* Au2NbVS4 (space group P-6m2), (10-10) surface, ending in V over Au2S4: r2SCAN E_vac − EF 4.8 eV